Computed values

Pb3S2Sn3Te4 [Pm]
functional: HSE03
theoretical smallest direct gap: 0.231 eV